DFT results

Within DFT-r2SCAN, TiNiGe half-Heusler (at 300 K) is found to have a frequency at which the normalised accumulated lattice thermal conductivity for 100 nm crystallites reaches 50% of 133 cm⁻¹ and a frequency at which the normalised accumulated lattice thermal conductivity for 100 nm crystallites reaches 90% of 228 cm⁻¹.